Calculated properties

formula; space group; system; functional; remark; E_vac − EF [eV]
Pt₂Sc₂Mg; #127; (100) surface plane, film thickness 3.7 Å; r²SCAN; -; 3.20
Ga₂In₃Mg₄; -; (110) film, ca. 8 Å thick, in the ordered crystal's own setting, outermost In sites occupied by Al; DFT-LDA; -; 3.85
SnAu₃In; #59; (001) surface plane, film thickness 9.8 Å; GGA-PBEsol; -; 4.40
RhIr₂; -; (001) film, about 11 Å thick, with cobalt in place of the outermost rhodium; r²SCAN; doubtful; 5.06
LuZn2; Imma; (110) surface, 3.7 Å film; r²SCAN; -; 3.56
Ti4Nb3Pt2; -; (10-10) film, about 8 Å thick (on the ordered crystal's own axes), with Ni for the outermost Pt; rev-vdW-DF2; -; 3.94
Al₃ZnNi₄; #123; (110) surface plane, film thickness 6.1 Å; r²SCAN; -; 4.83
Fe4Ge; I4/m; (110) surface, 8.7 Å film; r²SCAN; -; 4.22
Ti₃SiO; #63; (110) surface plane, film thickness 9.0 Å; GGA-PBEsol; -; 3.68
SnRu₂Mg₂; #127; (100) surface plane, film thickness 6.6 Å; rev-vdW-DF2; -; 4.03
rocksalt plutonium monoantimonide; -; (001) surface plane, film thickness 12.3 Å; PBEsol+SOC; -; 4.14
GaCoRhFe; #216; (110) surface plane, film thickness 6.2 Å; HSE; -; 4.66
Al₃Co₂RhHf₃; -; (10-10) film, ca. 12 Å thick, in the ordered crystal's own setting, outermost Hf sites occupied by Zr; HISS; -; 3.90
Al₂EuGe₂; #164; (112̄0) surface plane, film thickness 4.2 Å; GGA-PBEsol; -; 3.81
U₂SbN₂; #139; (100) surface plane, film thickness 7.6 Å; PBEsol+D3(BJ)-ATM; -; 3.60
Zn₄MoTi₅; #123; (110) surface plane, film thickness 6.7 Å; r²SCAN; -; 4.40
NbVO₄; #35; (010) surface plane, film thickness 10.0 Å; HISS; -; 6.72
Ru₂WTa₃; -; (101) film, ~9 Å thick ({310} of the parent cubic lattice), outermost Ru replaced by Pt; GGA-PBEsol; -; 4.70
Ta₃AsP₂; #187; (112̄0) surface plane, film thickness 8.3 Å; GGA-PBEsol; -; 4.31
GaAgSr₂; #123; (110) surface plane, film thickness 10.8 Å; v2-sregTM; -; 2.75
VTaB₄; #191; (112̄0) surface plane, film thickness 4.6 Å; HSE; -; 5.31
InCuCoNb; #216; (110) surface plane, film thickness 10.8 Å; HSE; -; 4.40
AgSr₄; #87; (001) surface plane, film thickness 6.0 Å; GGA-PBEsol; -; 2.79
LaAt3; -; Se substituting for At (2-fold site) in a sheet, 1 in 24; DFT-LDA; doubtful; 5.77
Sn₄Ni₂Pd; #166; (0001) surface plane, film thickness 8.9 Å; AM05; -; 3.79
SnAg; #87; (110) surface plane, film thickness 15.0 Å; GGA-PBEsol; -; 4.24
RhPtCu4; P4/mmm; (110) surface, 5.7 Å film; r²SCAN; -; 5.00
TiZrHf₃Se₁₀; -; point defect Sb_Se (site 2 of 10) in a sheet, 1 of 20 replaced; GGA-PBEsol; doubtful: it relaxed to a cell whose proportions differ from the given one's by over 8%; 5.33
PtTaS₂Se₂; -; sheet; r²SCAN; doubtful; 4.82
Sn₄In₂NiSc₂; #65; (100) surface plane, film thickness 8.5 Å; GGA-PBEsol; -; 4.23
Ti₂ZrHfN₄; #99; (110) surface plane, film thickness 11.0 Å; DFT-LDA; -; 2.83
NiCrP; #62; (010) surface plane, film thickness 5.2 Å; HSE; "not the ground state; doubtful"; 4.65